- tetragonal La2MgO6Si (space group I4/m), (001) in-plane biaxial strain of +1.2%: MACE-MPA-0 (machine-learned potential) E_strain 3.211 meV per atom, mean in-plane stress (negative in compression) 3.709 GPa